DFT results

Task: estimate the PBEsol result for a thin (100)-oriented layer of SrZn2Al2 (about 8 Å thick (on the ordered crystal's own axes), with Si for the outermost Al).
Answer: mean distance to the nearest neighbour 2.702 Å, height between the outermost atoms 6.513 Å and distance from a replaced site to the nearest atom of the rest of the film 2.513 Å

Q: What does PBEsol give for the (110) facet of MgFeIr2 (Fm-3m) (8.5 Å film)?
A: The mean distance to the nearest neighbour is 2.559 Å, the distance between the film's outermost nuclei is 7.331 Å and the shortest distance between two atoms is 2.529 Å.

Q: What does r2SCAN give for the (001) surface of W2Cr (Cmcm) (6.5 Å film)?
A: The mean distance to the nearest neighbour is 2.591 Å, the distance between the film's outermost nuclei is 4.332 Å and the shortest distance between two atoms is 2.538 Å.

Q: What does r2SCAN give for the (10-10) facet of AgAl5 (P-3m1) (7.4 Å film)?
A: The mean distance to the nearest neighbour is 2.685 Å, the distance between the film's outermost nuclei is 6.977 Å and the shortest distance between two atoms is 2.643 Å.